First-principles data

H_i in calcium fluoride (CaF2) (space group Fm-3m) (charge +1, D2h symmetry) was studied in HSE06 at r2SCAN's lattice, where its mean H–F distance (defect H to 2 F neighbours) equals 1.118 Å and its d(H···F) from the defect H to the closest acceptor it faces equals 1.119 Å.